First-principles data

CoV (space group Pm-3m) by GGA-PBEsol => near-Fermi-level density of states (DOS, window half-width ≈ 0.4 eV) 1.220 states/eV per atom, degree of spin polarisation around EF 44.48 %, maximum atom-resolved spin moment 1.215 μ_B
tin(II) telluride (space group Pnma), under biaxial strain of -3% in the (100) plane, other dimensions fixed by r²SCAN+rVV10 (remark: without LO-TO splitting) => maximum zone-center phonon frequency (no LO-TO splitting) 141 cm⁻¹
Cs₂TlCl₃ (space group Immm), biaxial ε∥ = -1.5%, (001) plane by PET-OMAD-S+D3(BJ) (machine-learned potential) => average volume per atom 35.1 A^3/atom
Sr₃Sc₂O₅S (space group P4/mmm) by GGA-PBEsol => bulk modulus K 92 GPa